Computed values

[WC] cubic ordered Ga0.25Al0.75N (space group P-43m), shear strain of +5.4% between the [001] and [110] directions (remark: doubtful: the result may have an error that comes from the set-up or the analysis): conduction-band effective mass = 0.43 m0
[PBEsol] tetragonal Fe2Co3Pd3 (space group P4mm), at the lattice parameters of Fe2Co3Ni3 (remark: doubtful): density of states within about 0.2 eV of the Fermi energy = 0.689 states/eV per atom, spin polarization near the Fermi level = -36.96 %
[HSE06] tetragonal GeSe2 (germanium diselenide) (space group I-42d), under uniaxial strain of +3% in the [001] direction: computed energy gap = 2.47 eV; vs experimental value: unstrained GeSe2 (amorphous, glass): optical gap = 2.24 eV (approximate)
[PBEsol] orthorhombic Zr4O7Se (space group Pmm2): ΔHf = -3.12 eV atom⁻¹
[MS2] trigonal GaB5N5P (space group P3m1): computed energy gap = 0.32 eV
[HSE06@PBE] rhombohedral ordered Mg0.5Zn0.5O (space group R3m): computed energy gap = 3.34 eV; vs experimental value: Mg0.5Zn0.5O (alloy): band gap = 4.5 eV (film)
[PET-OMAD-S (machine-learned potential)] trigonal CdZn2Te3 (space group P3m1): VRH shear modulus G = 19.51 GPa, Young's modulus (Voigt–Reuss–Hill average) = 51.14 GPa, elastic stiffness constant C11 = 74.41 GPa, elastic stiffness constant C12 = 30.64 GPa, elastic stiffness constant C13 = 28.01 GPa, elastic stiffness constant C33 = 83.44 GPa
[SevenNet-0 (machine-learned potential)] trigonal Sr3Hf2TaO9 (space group P-3m1): ΔHf = -3.21 eV atom⁻¹